Computed values

[PBEsol+D3(BJ)] GeS₂ in P2₁/c: electron effective mass m* = 0.72 mₑ
[r2SCAN+D3(BJ)] YSI in Pmmn, 2D sheet, 1L nanosheet: electron effective mass m* = 0.59 mₑ